{"compound": "V2Ga", "space_group": "I4/mmm", "method": "MS-PBEl", "electronic DOS in a window of about ±0.2 eV centered on the Fermi energy [states/eV per atom]": 0.915, "⟨vF⟩ [10⁵ m/s]": 2.665}